Simulation summary

An O atom (neighbours Ga at 1.88 Å (which has 3 O), Ga at 1.91 Å (4 O), Ga at 2.04 Å (4 O); 2.8 Å from the defect) at an O vacancy holding one H (charge 0; as H on metal; the missing O was bonded to 2 Ga and 1 Zn; nearest metals Ga at 1.8 Å, Zn at 2.0 Å, Ga at 2.2 Å, Ga at 2.6 Å and Ga at 2.8 Å) in amorphous Ga-Zn-O with Ga:Zn = 5:1 was studied in r2SCAN meta-GGA (remark: a learned potential made the glass; it may ionize in a larger cell; this form is never the stable one in HSE06), where its net s spin on the atom (in its PAW sphere) equals 0.014 electrons and its net p spin on the atom (in its PAW sphere) equals 0.066 electrons.